Simulation summary

When AsNb₂P (No. 44) is calculated with DFT-PBEsol, the density of states N(E) averaged over approximately EF ± 0.4 eV is 0.298 states/eV per atom.